Simulation summary

dissociation of adsorbed CO into C and O adatoms on Mo(110) with 8.9 preadsorbed C atoms per nm², supercell area of 1.12 nm²
functional: harmonic transition-state theory on rev-vdW-DF2
remark: this method missed its lab check on clean surfaces' barriers; the layer has a lower arrangement that the search missed; the surface itself rearranges; the layer rearranges into a higher form than its reference, and a lower one may exist; may include a further rebuilding of the surface; any barrier to entering the layer is left out
log10(s_r) at 300 °C, with s_r the reactive sticking coefficient without blocking by the layer: 0.0

reaction Ru(EtCp)(dmpd)* → Ru(CH3C(CH)CHC(CH2)CH3)(EtCp)* + H* on Ru(0001) precovered with 0.6 (EtCp) per nm², 1.59 nm² cell, dmpd: 2,4-dimethylpentadienyl
functional: harmonic transition-state theory on optB88-vdW//rev-vdW-DF2
remark: the same calculation in rev-vdW-DF2 missed its lab check on clean surfaces' barriers; any barrier to entering the layer is left out; may be too fast, as any rise to the separated fragments isn't counted
log10(s_r) at 300 °C, with s_r the reactive sticking coefficient without blocking by the layer: 0.0